DFT results

We ran r2SCAN on r2SCAN+rVV10 geometries on a surface O atom (bonded to 3 Al; 3.2 Å below the adsorbate-free surface's top heavy atom) beside reacted HF (split into F (on Al) and H (on O)) on bare non-crystalline Al₂O₃ (adsorbate coverage of 0.90 per nm²) (remark: one small patch, and a learned potential made the glass; other products may be lower) and found that its O Bader charge (ground state) is -1.68 e and its Bader charge of O with the core hole (hole charge included) is -0.97 e. We ran DD-r2SCAN on Hᵢ–Ag(Si) in silicon (net magnetization 1 μB (q = +1), 2 μB (q = 0)) (remark: the spin is unsure; from an extrapolated curve; such barriers missed their lab check, and real ones can be far lower) and found that its classical hole capture barrier at charge 0 from the configuration coordinate diagram is 0.02 eV. We ran rev-vdW-DF2 on cyclo[CH(O)CH₂CH₂CHCHCH₂CH₂CH]* → cyclo[CCH₂CH₂CH(O)CHCH₂CH₂CH]* + H* on Rh(211) and found that its d(C–H) at the transition state for the bond being cleaved is 1.57 Å, its modulus of the imaginary harmonic frequency of the transition structure on a rigid slab is 740 cm^-1, its q_Bader(ads) at the TS is -0.57 e and its ZPE correction to the forward barrier is -0.11 eV. When a two-atom system of uncharged Te and Cs in free space (lowest electronic state found, relative to the separated-atom limit) is calculated with scalar-relativistic Hartree-Fock (remark: not checked against measurements), the energy relative to the separated atoms at R = 1.4 Å is 82.85 eV, the energy relative to the separated atoms at R = 1.5 Å is 59.40 eV, the energy relative to the separated atoms at R = 1.6 Å is 42.61 eV, the energy relative to the separated atoms at R = 1.8 Å is 22.18 eV, the energy relative to the separated atoms at R = 2 Å is 11.75 eV and the energy relative to the separated atoms at R = 2.2 Å is 5.817 eV. We ran transition-state theory on PBE0-D3(BJ) on the gas-phase reaction In(iPr-fmd)3 + NH3 → In(NH2)(iPr-fmd)2 + HiPr-fmd (iPr-fmd: N,N'-diisopropylformamidinato) (remark: not checked against measurements; the saddle lies below the separated products; the barrier from the reactants' complex may be much higher) and found that its common logarithm of the pseudo-unimolecular rate constant in s⁻¹ at 200 °C with the co-reactant at 100 Pa is 3.0, its common logarithm of the pseudo-unimolecular rate constant in s⁻¹ at 300 °C with the co-reactant at 100 Pa is 3.6 and its common logarithm of the pseudo-unimolecular rate constant in s⁻¹ at 400 °C with the co-reactant at 100 Pa is 3.6. When interstitial H (charge -1) in amorphous In-Zn-O with In:Zn = 1:3 is calculated with DFT-r2SCAN (remark: not checked against measurements; a learned potential made the glass; without the cell's charged background, about 0.2 eV higher per unit of positive charge; with the core hole its sign may differ; some sites include a lasting rearrangement of the glass; most sites probably have a lower form), the average over 16 defect sites of the mean initial-state O 1s core-level binding-energy shift of O atoms within 4 Å of the defect, relative to the same atoms without the defect is -0.09 eV, the initial-state chemical shift of the O 1s binding energy (average for neighbouring O atoms up to 4 Å from the defect, relative to their own defect-free values, lower end of the range over 16 sites) is -0.20 eV and the maximum over 16 defect sites of the mean initial-state O 1s core-level binding-energy shift of O atoms within 4 Å of the defect, relative to the same atoms without the defect is 0.08 eV. We ran r2SCAN + T-matrix and Boltzmann transport on Ca(Si) in 3C-silicon carbide (space group F-43m, no. 216) (q = +1, S = 3/2, without phonon–carrier scattering, n_def = 1×10²⁰ cm⁻³) (remark: this method missed its lab check on dopants that give free carriers; the defect's scattering is probably a little low; leaves out scattering by the defect's spin or reorientation; may not be converged in the phonon mesh) and found that its phonon heat conductivity at a temperature of 200 K is 195 W/(m·K), its phonon heat conductivity at a temperature of 400 K is 137 W/(m·K) and its phonon heat conductivity at a temperature of 600 K is 105 W/(m·K). We ran rev-vdW-DF2 on CH₂NC(CH₃)NC adsorbed on the Co/Si termination of CoSi(100) and found that its q_Bader(ads) is -0.88 e, its ΔΦ (after minus before adsorption) at one adsorbate per 1.17 nm² is -0.73 eV and its wavenumber of the stiffest harmonic adsorbate mode is 3059 cm^-1. We ran RPBE//rev-vdW-DF2 on *CH₃CN → *CH₂CN + *H over Mo(110) (remark: not checked against measurements) and found that its reaction energy with each species adsorbed separately is 0.41 eV. We ran ωB97M-V//ωB97X-D3(BJ) on the gas-phase dissociative ionization e⁻ + BMe2(OCH2CF3) → BMe(OCH2CF3) + CH3⁺ + 2 e⁻ (remark: not checked against measurements) and found that its thermochemical onset at 0 K is 14.25 eV. When wurtzite AlN alloyed with Ca and Si at 8.33% and 8.33% of the cation sites, respectively ((0001) film, -2% biaxial strain, one Al₄₀Ca₄Si₄N₄₈ SQS) is calculated with r2SCAN+rVV10, the mean Born effective charge of aluminum at right angles to the c axis is 2.54 e, the mean Z*33 of Al (3 ∥ c) is 2.68 e, the mean Born effective charge of calcium at right angles to the c axis is 2.19 e, the mean Z*33 of Ca (3 ∥ c) is 2.22 e, the mean Born effective charge of silicon at right angles to the c axis is 3.10 e and the mean Z*33 of Si (3 ∥ c) is 3.31 e. We ran DFT-r2SCAN on an O atom (bonded to 1 In, 1 Ga and 1 Zn; 3.06 Å from the defect) at interstitial H (charge +1; as a hydroxyl; nearest metals Zn at 2.4 Å, Ga at 2.5 Å, In at 2.6 Å, In at 2.9 Å and Ga at 3.0 Å) in amorphous InGaZnO_x (In/Ga/Zn molar ratio 3/2/1) (remark: such values missed their lab check; a learned potential made the glass) and found that its nuclear quadrupole coupling constant C_Q of ¹⁷O is 5.24 MHz and its quadrupole asymmetry parameter η is 0.43. When the reaction [C4H9S]* + MoCl5 → Cl* + [C4H9S]MoCl4 at a full inhibitor layer of butanethiol (bound by BuSH → C4H9S* + ½ H2; 6.1 per nm²) on bare Cu(111) (1.48 nm² cell, gas at 10 Pa) is calculated with transition-state theory on r2SCAN+rVV10 (remark: not checked against measurements; a higher saddle may lie on the way; an inhibitor lifts off the surface, over an unknown barrier; from a constrained structure, not a true saddle; includes a rearrangement of the surface; the top may be a constrained point on the way into the layer; with estimated vibrations), the log10 of the reaction probability at 400 °C is -12.1. When CHCCHC(C)CHC(ads) → CCHC(C)CHC(ads) + CH(ads) on Ru(10-11) is calculated with RPBE//rev-vdW-DF2 (remark: not checked against measurements), the reaction energy with each species adsorbed separately is -1.02 eV. When the gas-phase dissociative electron attachment e⁻ + GaMe2Br → GaMe2⁻ + Br is calculated with r2SCAN-D4//ωB97X-D3(BJ) (remark: not checked against measurements), the thermochemical onset at 0 K is 3.24 eV. When the reaction Me-amd* → CH3NC(CH3)NCH2* + H* on Ni/Si-terminated NiSi(111) (Me-amd: N,N'-dimethylacetamidinate) is calculated with rev-vdW-DF2, the d(C–H) at the transition state for the bond being cleaved is 2.92 Å, the modulus of the imaginary harmonic frequency of the transition structure on a rigid slab is 496 cm^-1, the q_Bader(ads) at the TS is -2.08 e and the ZPE correction to the forward barrier is -0.22 eV. We ran CCSD(T)//ωB97X-D3(BJ) on the gas-phase dissociative ionization e⁻ + SiH3CH2SiH2Me → SiH2Me⁺ + CH2SiH3 + 2 e⁻ (parent molecule: 1,3-disilabutane) (remark: not checked against measurements) and found that its thermochemical onset at 0 K is 11.15 eV. We ran r2SCAN+rVV10 on I-covered Ag(111) at a coverage of 6.9 I atoms/nm², starting from the clean surface (in-plane supercell area: 0.86 nm2) (remark: a rebuilt layer, which a real surface needn't reach; from a provisional projection) and found that its mean I-Ag ICOHP for added I bonded to 5 Ag is -0.59 eV and its ICOBI_avg (I–Ag) for added I with 5 I–Ag bonds is 0.11. We ran RPBE+D4 on Mo(110) under a methylated silica monolayer that faces it with 2 methyl groups and 2 hydroxyl groups per Si8O12 cell (a stand-in for low-k material) (remark: not checked against measurements; an idealized interface; its dispersion energy is unsure) and found that its work of adhesion (W_adh) is 0.331 J m⁻². When aniline adsorbed on bare CoSi2(111), ending in a Si-Co-Si trilayer (coverage 0.91 per nm², intact) is calculated with r2SCAN+rVV10, the shortest N_ads–Si_surf bond distance is 1.99 Å, the largest C-N bond length change upon adsorption is 0.063 Å, the largest N-H bond length change upon adsorption is 0.014 Å and the largest-magnitude change in C-C bond length on adsorption (signed) is -0.012 Å. We ran DFT-HSE06 on B on Ba's site in tetragonal BaTiO3 (space group P4mm) (remark: the perfect host is probably unstable at 0 K; this method missed its lab check) and found that its highest stable defect charge state is 1 e and its q_min (lowest stable charge state) is 0.00 e. We ran ωB97M-V//ωB97X-D3(BJ) on the gas-phase dissociative electron attachment e⁻ + HfCp2(OH) → HfCp2 + OH⁻ (remark: not checked against measurements; a ground state's spin is unsure) and found that its thermochemical onset at 0 K is 3.86 eV. When Al-terminated CsCl-type RuAl(100) roughened by 0.5 monolayer of its own atoms on random lattice sites (arithmetic mean, n = 2 samples, simulation cell 142 Å² in area) is calculated with PBEsol + Boltzmann transport (remark: the same calculation in r2SCAN missed its lab check on pure metals; a wider cell would probably scatter more), the 1 - p (0 for a specular surface) is 0.462 and the (ρ_film − ρ0)·t/2 for a thick film with two identical surfaces is 3.91 μΩ cm nm. We ran DFT-r2SCAN on interstitial Ru in TiSi2 (space group Fddd) (remark: not checked against measurements) and found that its dissolution energy of Ru, referenced to bulk Ru is 2.26 eV. We ran PBEsol on rescaled r2SCAN geometries on a free-standing 1.13 nm thick (110) film of molybdenum disilicide (space group I4/mmm, no. 139) (slab of 5 atomic layers, ordered N adlayer (5.6 atoms/nm²) on the top surface, 300 K, transport along [1-10]) (remark: not checked against measurements) and found that its ballistic-limit G/W is 3.95 G₀/nm, its area-specific ballistic conductance G_bal/A is 0.271 ×10¹⁵ S/m², its ratio of ballistic conductance per cross-sectional area to that of the bulk is 2.23, its conductivity normalised by its bulk value at the same constant τ is 1.09 and its ballistic conductance normalized to the clean-film value in the same crystallographic direction is 0.666. When Ga-doped wurtzite Al₀.₇₅Sc₀.₂₅N with Ga on 16.7% of cation sites (zero stress, one Al₂₈Sc₁₂Ga₈N₄₈ special quasirandom structure (SQS)) is calculated with DFT (LDA), the κ⊥ (static, perpendicular to c, fixed strain) is 9.68 and the static dielectric constant along c at fixed strain is 12.48. We ran CCSD(T)//ωB97X-D3(BJ) on dissociative electron attachment to gas-phase PtBr₄ yielding PtBr₃⁻ + Br (remark: not checked against measurements; a ground state's spin is unsure) and found that its thermochemical onset at 0 K is -2.71 eV. When a two-atom system of uncharged Ca and Lu in free space (lowest-lying state found, taken as positive with the positive pole at Lu) is calculated with scalar-relativistic r2SCAN, the electric dipole moment at an internuclear distance of 0.7 Å is -0.57 D, the electric dipole moment at an internuclear distance of 0.8 Å is -0.26 D, the electric dipole moment at an internuclear distance of 0.9 Å is -1.15 D, the electric dipole moment at an internuclear distance of 1 Å is -0.51 D, the electric dipole moment at an internuclear distance of 1.1 Å is 0.04 D and the electric dipole moment at an internuclear distance of 1.2 Å is -0.26 D. We ran ωB97M-V/SMD//B3LYP-D4 with 12 explicit outer waters on aqueous [Ag(C2H3N3)(H2O)2]⁺ (T-shaped, singlet, ligand bound by 1 ring N, protonated at ring N; ligand, in any protonation state: 1,2,4-triazole) and found that its summed IAO partial charge of the outer waters is 0.14 e. We ran r2SCAN+rVV10 on a slab model of the orthorhombic Pca21 Hf₀.₅Zr₀.₅O₂ (100) surface (free-standing, 6 cation layers) (polar axis c, Hf and Zr in alternate planes, 1×2 cell, bare, doped with 2 Y for Hf and 1 O vacancy per 51 Å² cell, dopants in the middle layers) (remark: not checked against measurements; the doped film is only metastable) and found that its average effective coordination number of Y is 5.95, its avg. bond length (Y) is 2.232 Å, its average q_Bader(Y) is 2.21 e, its Y–Y nearest-neighbour separation is 3.70 Å, its shortest Y–V_O distance is 2.09 Å and its avg. bond-vector change (far from dopants) is 0.13 Å. When wurtzite GaN with Mg on 25% of the cation sites and Ta on 12.5% of the cation sites (stress-free, one quasi-random Ga30Mg12Ta6N48 cell, uniform polarization reversal through the layered hexagonal structure) is calculated with HSE06 on r2SCAN+rVV10 geometries (remark: not checked against measurements), the ferroelectric switching barrier is 218.2 meV per formula unit. When one Ir atom on free-standing monolayer 1H-MoS2 with O in place of both S atoms of one column is calculated with r2SCAN+rVV10 (remark: this method missed its lab check; a site away from the opening is lower), the binding energy at the most stable site, relative to the free atom (positive = bound) is 2.61 eV, the ΔE at the most stable site vs. bulk Ir is 4.97 eV and the ΔE_min (ref. adatom on pristine sheet) is 0.59 eV.